First-principles data

Q: What does r2SCANh give for InGa5As3Bi3 [P3m1]?
A: The theoretical electronic band gap is 0.3 eV.